Calculated properties

| crystal | space group | system | experimental value | method | remark | result |
|---|---|---|---|---|---|---|
| rubidium thulium double tungstate | P$\bar{3}$m1 | (0001) surface | - | RPBE | relaxed again to a c axis 8% longer than its try's | adsorption energy of atomic hydrogen at the GGA-RPBE level 1.47 eV |
| UNi$_{2}$ | P6$_{3}$/mmc | (11$\bar{2}$0) surface | - | r2SCAN meta-GGA | - | surface energy γ 2.03 J m-2 |
| AcPtAl | Pnma | - | - | r2SCAN meta-GGA | - | magnetization M 0.00 μ_B/atom |
| indium oxyfluoride | Fddd | - | - | HSE06 hybrid DFT | or more | min[E$_{CB2}$(k) − E$_{CB1}$(k)] for k near the CBM (HSE06) 3 eV |
| MgAg$_{7}$ | Fm$\bar{3}$m | - | - | r2SCAN meta-GGA | - | average volume per atom 17.4 Å³/atom |
| Pd$_{3}$AuPb$_{2}$Bi$_{2}$ | Cm | - | - | r2SCAN meta-GGA | - | E$_{f}$ -0.21 eV atom⁻¹ |
| CaTiMo(PO$_{4}$)$_{3}$ | R3c | (10$\bar{1}$4) surface | - | r2SCAN+U | may be polar | surface energy γ 0.80 J m-2 |
| MoFeO₄Cl | P4/nmm | - | - | r2SCAN+U+rVV10 | - | ρ 3.69 g/cm3; E$_{compound}$ − E$_{competing}$ phases 11 meV atom⁻¹ |
| Fe$_{3}$Ni$_{4}$Ga | I4/mmm | - | - | r2SCAN meta-GGA | - | ρ 8.61 g/cm3; E$_{compound}$ − E$_{competing}$ phases 24 meV atom⁻¹; cohesive energy per atom 4.58 eV atom⁻¹; D(E$_{F}$) 0.51 per eV per atom |
| LiVP$_{2}$Se$_{6}$ | C2 | - | - | r2SCAN meta-GGA | - | E$_{f}$ -0.60 eV atom⁻¹ |
| ferroelectric barium monoaluminate | - | - | - | r2SCAN meta-GGA | no self-trapped carrier was found | self-trapping energy of the electron polaron 0.00 eV |
| YMnB | P4/nmm | - | - | r2SCAN+rVV10 | - | ρ 5.17 g/cm3; E$_{compound}$ − E$_{competing}$ phases 53 meV atom⁻¹; cohesive energy per atom 5.03 eV atom⁻¹; D(E$_{F}$) 0.54 per eV per atom |
| Ca$_{2}$ScGaO$_{5}$ | Ima2 | (411) surface | - | r2SCAN meta-GGA | may be polar | surface energy γ 1.45 J m-2 |
| Mn5Si3-type pentaniobium trisilicide | - | Co at infinite dilution | - | GGA-PBEsol | - | solution energy of Co on the Si site 0.17 eV; solution energy of Co on the Si site at saturation 0.93 eV; volume change per Co atom substituting for Si -1.7 Å^3 |
| ZrTiZnN | Cmcm | neutral Zn vacancy, Zn-rich | - | r2SCAN meta-GGA | - | defect formation enthalpy ΔH$_{f}$ 1.96 eV |
| Nb5ZnSb2 | I4/mcm | (110) surface | - | r2SCAN meta-GGA | - | surface energy γ 1.66 J m-2 |
| Sc$_{2}$OsRh | Fm$\bar{3}$m | - | - | r2SCAN+rVV10 | - | ρ 9.76 g/cm3; E$_{compound}$ − E$_{competing}$ phases 19 meV atom⁻¹; cohesive energy per atom 6.44 eV atom⁻¹; D(E$_{F}$) 0.47 per eV per atom |
| Ba$_{6}$Ge$_{2}$O | P2$_{1}$/c | - | - | r2SCAN meta-GGA | - | ρ 4.80 g/cm3; E$_{compound}$ − E$_{competing}$ phases 59 meV atom⁻¹; cohesive energy per atom 3.53 eV atom⁻¹ |
| ReRu3 | P63/mmc | (0001) surface | - | r2SCAN meta-GGA | - | vacuum work function 4.87 eV |
| o-zirconium(IV) nitride | - | spin-paired calculation | Zr3N4 (cubic Th3P4 type, I-43d): band gap 1.6 eV (direct; spectroscopy combined with theory, soft X-ray spectroscopy) | r2SCAN meta-GGA | - | computed E$_{g}$ (direct) 0.20 eV |
| Ag$_{2}$MgGeO$_{4}$ | I$\bar{4}$ | - | - | r2SCAN+rVV10 | - | E$_{f}$ -1.51 eV atom⁻¹ |
| Ta$_{2}$NbRh$_{3}$ | Pmma | (304) surface | - | r2SCAN meta-GGA | - | surface energy γ 2.60 J m-2 |
| Ba$_{3}$PdCd$_{3}$ | C2/m | - | - | r2SCAN meta-GGA | - | ρ 5.86 g/cm3; E$_{compound}$ − E$_{competing}$ phases 17 meV atom⁻¹; cohesive energy per atom 2.34 eV atom⁻¹; D(E$_{F}$) 0.67 per eV per atom |
| La$_{3}$AlC$_{3}$ | P2$_{1}$/c | spin-paired calculation | - | r2SCAN meta-GGA | - | ρ 6.05 g/cm3; cohesive energy per atom 5.65 eV atom⁻¹ |